rev-vdW-DF2 gives the reaction Pt(cod)* → Pt* + cod* on Si-terminated PtSi(011) (axes b < a < c) (cod: 1,5-cyclooctadiene) (remark: the saddle has no imaginary mode on a rigid slab) a Pt-C separation at the saddle point for the dissociating bond of 2.61 Å, a net atomic Bader charges summed over the adsorbate in the transition state of -1.47 e and a zero-point energy correction to the forward activation energy of -0.12 eV.